Calculated properties

compound	space group	theory	mean electron effective mass [m_e]
orthorhombic C₆H₃Br₃N₂	Pca2₁, no. 29	r2SCAN+rVV10	2.30